CsRb2Sc2AlF12 [P-1, triclinic] by r²SCAN → calculated electronic band gap 6.84 eV
KBaScSiO5 [P63/mmc, hexagonal] by r²SCAN → net magnetic moment μ 0.00 μB/atom
LuAG (Lu3Al5O12), lithium interstitial by the study of a defect (r2SCAN, against HSE06's band edges, with one trapped carrier's self-interaction removed) → defect formation enthalpy at mid-gap EF under the growth conditions most favourable to the defect 1.02 eV, Li_i formation energy (EF at midgap, elemental Li reference) 0.35 eV
HfZrO4 [P21/c] by HSE06 → calculated lowest direct bandgap 5.73 eV
orthorhombic ZrMo2O8, potassium interstitial by the study of a defect (r2SCAN, against HSE06's band edges, with one trapped carrier's self-interaction removed) → defect formation enthalpy at mid-gap EF under the growth conditions most favourable to the defect -0.64 eV, K_i formation energy (EF at midgap, elemental K reference) -4.17 eV
pyrochlore Er2Ti2O7 by HSE06 (remark: 4f levels left out) → calculated lowest direct bandgap 4.54 eV
ordered Mg0.75Zn0.25O [C2/m, monoclinic], lithium-on-magnesium substitution by the study of a defect (r2SCAN, against HSE06's band edges, with one trapped carrier's self-interaction removed) → defect formation enthalpy at mid-gap EF under the growth conditions most favourable to the defect -0.75 eV
Ta7WSi16 (tantalum tungsten silicide) [P222, orthorhombic] by r²SCAN → net magnetic moment μ 0.00 μB/atom
Ca2PI [R-3m, rhombohedral], (0001) slab by r²SCAN → surface energy σ 0.35 J m⁻²
Fe2PdAl2B2 (iron palladium aluminum boride) [Cmmm, orthorhombic], neutral aluminum vacancy, Al-rich regime by r²SCAN → energy of formation 1.84 eV
Ni2Pd6CuAu3Al6 [Amm2, orthorhombic] by r²SCAN → shear modulus G 48 GPa, tensile modulus 132 GPa
Fe-Pt-Al compound FePtAl2 [P4/mmm, tetragonal] by r²SCAN → max. atomic moment 2.16 Bohr magnetons, magnetisation μ0M 0.00 T, magnitude of the spin polarization at the Fermi level 0.00 %, energy of the lowest non-ferromagnetic order relative to the ferromagnetic state -149 meV per magnetic atom
ScHfMo3C5 [Pmn21] by r²SCAN → bulk modulus B 294 GPa
Ca2ScTaO6 (calcium scandium tantalum oxide) [R3, rhombohedral] by r²SCAN → formation energy per atom -3.49 eV/atom
BiSc3(BO3)4 [R3, rhombohedral] by derived from HSE06, and from the study of self-trapping (r2SCAN, with the carrier's self-interaction removed), with any spin-orbit correction → calculated band gap (including any spin-orbit correction) minus the self-trapped electron level depth 1.70 eV
Sc12V8C19 (scandium vanadium carbide) [R3m, rhombohedral] by r²SCAN → volume per atom 11.4 Å³ per atom
Mg2CdTe3 (magnesium cadmium telluride) [Cmc21, orthorhombic] by DD-RSH-CAM → calculated DD-RSH-CAM band gap 3.24 eV
Y8Bi5Sn3Te24 (yttrium bismuth tin telluride) [Cm, monoclinic] by r2SCAN+rVV10 → bulk modulus B 29 GPa
Li-Rh-Pd-Zn compound LiRhPd3Zn3 [R-3m, rhombohedral] by r²SCAN → calculated electronic band gap 0.00 eV
LiCuAl2S4 (lithium copper aluminum sulfide) [Pc, monoclinic] by r²SCAN → mass density 2.75 g/cm³, formation energy ΔEcp relative to the most competing phases 8 meV atom⁻¹, atomization energy per atom 4.27 eV/atom
K8Sr9Sn7HCl38F [P1, triclinic] by r2SCAN+rVV10 → formation energy per atom -2.20 eV/atom
Cu27Se16 [P2], (100) surface by r²SCAN → surface energy σ 0.36 J m⁻²
TlTa6Se8 (thallium tantalum selenide) [P-6, hexagonal], (11-20) slab by r²SCAN → surface energy σ 0.76 J m⁻²
BaPtSi (barium platinum silicide) [P213, cubic], (210) slab by r²SCAN → surface energy σ 0.98 J m⁻²
Gd2TaSnC2 (gadolinium tantalum tin carbide) [P63/mmc, hexagonal] by r²SCAN → net magnetic moment μ 0.00 μB/atom
Li-Mn-Co-Sn compound LiMnCoSn [F-43m, cubic] by r²SCAN → mass density 6.97 g/cm³, formation energy ΔEcp relative to the most competing phases 134 meV atom⁻¹, atomization energy per atom 3.31 eV/atom, density of states at the Fermi level 0.45 per eV per atom
KZr8CoTe4 (potassium zirconium cobalt telluride) [I-4, tetragonal] by the learned potential PET-OMATPES, at its own relaxed structure and not DFT's → volume V after geometry optimisation with a machine-learned force field 29.15 Å³ per atom, MLIP formation energy (MLIP-relaxed structures) -0.598 eV/atom, energy relative to competing phases from a machine-learning potential at its own optimized geometries 182 meV atom⁻¹
Sr10PbBi4HfO24 [P-1] by r²SCAN → volume per atom 15.1 Å³ per atom
DyFeSi (dysprosium iron silicide) [P4/nmm, tetragonal], compare: mixture by RPBE against the same mixture → RPBE energy relative to the mixture of competing phases -58 meV atom⁻¹
HfNbC (hafnium niobium carbide) [P3m1, trigonal] by r²SCAN → formation energy per atom -0.64 eV/atom
Th2CAs [Fd-3m, cubic] by r2SCAN+rVV10 → shear modulus G 70 GPa, tensile modulus 177 GPa
Sn(SO4)2 [P21/c, monoclinic] by r²SCAN → volume per atom 13.1 Å³ per atom